Formula; Case; Functional; Remark; Result
amorphous indium-gallium oxide (3:1 In:Ga); "Ga atom (neighbours O at 1.82, 1.85 and 1.86 Å; H at 1.56 Å; nearest metal Ga at 3.01 Å; 1.56 Å from the defect) at an O vacancy holding two H (charge +2; as one H on metal and a hydroxyl; the missing O was bonded to 2 In and 2 Ga; nearest metals Ga at 1.8 Å, In at 2.4 Å, Ga at 2.4 Å, In at 2.4 Å and Ga at 3.4 Å)"; LAK on r²SCAN geometries; "such values missed their lab check; a learned potential made the glass"; "⁷¹Ga quadrupole coupling constant (C_Q) 16.8 MHz; quadrupolar asymmetry parameter η_Q 0.85"
amorphous In-Ga-Zn oxide (In:Ga:Zn = 2:1:2); "Ga atom (bonded to 4 O; 3.53 Å from the defect) at an O vacancy (charge 0; the missing O was bonded to 2 In and 1 Zn; nearest metals In at 1.9 Å, Zn at 2.3 Å, Zn at 2.6 Å, In at 2.7 Å and Zn at 3.2 Å)"; HSE06 on r²SCAN geometries; "such values missed their lab check; a learned potential made the glass; it may ionize in a larger cell"; ⁷¹Ga quadrupole coupling constant (C_Q) 11.2 MHz
amorphous indium-gallium oxide (1:5 In:Ga); "Ga atom (bonded to 5 O; 3.69 Å from the defect) at interstitial H (charge -1; as H on metal; nearest metals Ga at 1.5 Å, Ga at 2.6 Å, Ga at 2.7 Å, In at 2.8 Å and Ga at 3.1 Å)"; LAK on r²SCAN geometries; "such values missed their lab check; a learned potential made the glass; usually not the lowest form at this charge; includes a lasting rearrangement of the glass"; ⁷¹Ga quadrupole coupling constant (C_Q) -23.5 MHz
amorphous indium-gallium oxide (1:2 In:Ga); "Ga atom (neighbours O at 1.81, 1.88 and 1.94 Å; H at 1.53 Å; nearest metal Ga at 3.04 Å; 1.53 Å from the defect) at an O vacancy holding two H (charge 0; as two H on metals; the missing O was bonded to 2 Ga; nearest metals Ga at 1.7 Å, Ga at 1.9 Å, Ga at 2.6 Å, In at 3.4 Å and In at 3.5 Å)"; DFT (r2SCAN); "such values missed their lab check; a learned potential made the glass; includes a lasting rearrangement of the glass"; "⁷¹Ga quadrupole coupling constant (C_Q) -33.3 MHz; quadrupolar asymmetry parameter η_Q 0.74"
amorphous gallium-zinc oxide (5:1 Ga:Zn); "Ga atom (with a share of the trapped electrons; neighbours O at 1.88, 1.89 and 1.90 Å; nearest metal Ga at 2.51 Å; 2.52 Å from the defect) at interstitial H (charge -1; as a hydroxyl; nearest metals Zn at 2.5 Å, Ga at 2.5 Å, Ga at 2.5 Å, Ga at 2.6 Å and Ga at 2.8 Å)"; DFT (r2SCAN); "such values missed their lab check; a learned potential made the glass; metals trap two of the electrons; includes a lasting rearrangement of the glass"; "⁷¹Ga quadrupole coupling constant (C_Q) -22.7 MHz; quadrupolar asymmetry parameter η_Q 0.22"
amorphous In-Ga-Zn oxide (In:Ga:Zn = 3:2:1); "Ga atom (bonded to 4 O; 3.81 Å from the defect) at interstitial H (charge -1; as H on metal; nearest metals Zn at 1.7 Å, Zn at 1.8 Å, Ga at 3.1 Å, Zn at 3.1 Å and Ga at 3.2 Å)"; HSE06 on r²SCAN geometries; "such values missed their lab check; a learned potential made the glass; usually not the lowest form at this charge; the sign means little, as η is near 1"; ⁷¹Ga quadrupole coupling constant (C_Q) -11.3 MHz
amorphous gallium-zinc oxide (1:2 Ga:Zn); "Ga atom (with a share of the trapped electrons; neighbours O at 1.87, 1.91 and 1.93 Å; nearest metal Zn at 2.51 Å; 1.66 Å from the defect) at an O vacancy (charge 0; the missing O was bonded to 1 Ga and 3 Zn; nearest metals Zn at 1.4 Å, Ga at 1.7 Å, Zn at 1.9 Å, Zn at 2.4 Å and Zn at 3.4 Å)"; LAK on r²SCAN geometries; "such values missed their lab check; a learned potential made the glass"; "⁷¹Ga quadrupole coupling constant (C_Q) -16.3 MHz; quadrupolar asymmetry parameter η_Q 0.51"
amorphous gallium-zinc oxide (2:1 Ga:Zn); "Ga atom (neighbours O at 1.82, 1.83, 1.84 and 2.05 Å; nearest metal Ga at 3.01 Å; 2.62 Å from the defect) at an O vacancy (charge +2; the missing O was bonded to 2 Ga and 1 Zn; nearest metals Zn at 1.8 Å, Ga at 2.1 Å, Ga at 2.6 Å, Zn at 3.0 Å and Ga at 3.3 Å)"; LAK on r²SCAN geometries; "such values missed their lab check; a learned potential made the glass"; "⁷¹Ga quadrupole coupling constant (C_Q) 27.2 MHz; quadrupolar asymmetry parameter η_Q 0.24"